ωB97M-V//ωB97X-D3(BJ) gives gaseous Zn(SiMe3) (name: (trimethylsilyl)zinc) (remark: not checked against measurements) a vertical ionization energy of 6.20 eV, an adiabatic ionization energy of 5.87 eV, a vertical electron affinity of 0.56 eV, an adiabatic electron affinity of 0.85 eV and an anion vertical detachment energy of 1.08 eV.

ωB97M-V//ωB97X-D3(BJ) gives gaseous GeCl3Br (name: bromotrichlorogermane) a vertical ionization energy of 11.31 eV.

r2SCAN-D4//ωB97X-D3(BJ) gives gaseous Te(CF3)2 (name: bis(trifluoromethyl)tellurium) (remark: not checked against measurements) a vertical ionization energy of 9.45 eV, an adiabatic ionization energy of 9.16 eV, a vertical electron affinity of 0.37 eV, an adiabatic electron affinity of 1.33 eV and an anion vertical detachment energy of 2.98 eV.

ωB97M-V//ωB97X-D3(BJ) gives gaseous Ru(CO)4 (name: tetracarbonylruthenium) (remark: not checked against measurements) a vertical ionization energy of 8.12 eV, an adiabatic ionization energy of 7.14 eV, a vertical electron affinity of 1.34 eV, an adiabatic electron affinity of 1.70 eV and an anion vertical detachment energy of 2.23 eV.

B2GP-PLYP-D3(BJ)//ωB97X-D3(BJ) predicts that gaseous SiH2Et (name: ethyldihydridosilicon) (remark: not checked against measurements) has a vertical ionization energy of 8.00 eV, an adiabatic ionization energy of 7.06 eV, a vertical electron affinity of 0.56 eV and an anion vertical detachment energy of 1.57 eV.

CCSD(T)//ωB97X-D3(BJ) predicts that gaseous B(OH2) (name: aquaboron) (remark: not checked against measurements; the neutral has a lower form) has a vertical ionization energy of 6.39 eV, an adiabatic ionization energy of 6.15 eV and an adiabatic electron affinity (the anion is in loosely held pieces) of 5.70 eV.

PBE0-D3(BJ)//ωB97X-D3(BJ) predicts that gaseous SiHCl2I (name: dichloroiodosilane) has a vertical ionization energy of 9.97 eV and an adiabatic ionization energy of 9.67 eV.

CCSD(T)//ωB97X-D3(BJ) predicts that gaseous CdF2 (name: cadmium difluoride) has a vertical ionization energy of 13.30 eV.

B2GP-PLYP-D3(BJ)//ωB97X-D3(BJ) predicts that gaseous SiCl3(OiPr) (name: trichloro(isopropoxy)silane) (remark: not checked against measurements) has a vertical ionization energy of 11.03 eV, an adiabatic ionization energy of 10.12 eV, an adiabatic electron affinity of 0.29 eV and an anion vertical detachment energy of 2.52 eV.

r2SCAN-D4//ωB97X-D3(BJ) predicts that gaseous SrH (name: strontium monohydride) (remark: not checked against measurements) has a vertical ionization energy of 5.28 eV, an adiabatic ionization energy of 5.24 eV, a vertical electron affinity of 0.73 eV, an adiabatic electron affinity of 0.75 eV and an anion vertical detachment energy of 0.78 eV.

PBE0-D3(BJ)//ωB97X-D3(BJ) predicts that gaseous La(NH2)2 (name: diamidolanthanum) (remark: not checked against measurements) has a vertical ionization energy of 5.00 eV, an adiabatic ionization energy of 4.86 eV, a vertical electron affinity of 0.56 eV, an adiabatic electron affinity of 0.56 eV and an anion vertical detachment energy of 0.60 eV.

ωB97M-V//ωB97X-D3(BJ) predicts that gaseous IrOBr2 (name: dibromooxoiridium) (remark: not checked against measurements; unsure, as CCSD(T) disagrees) has a vertical ionization energy of 9.66 eV.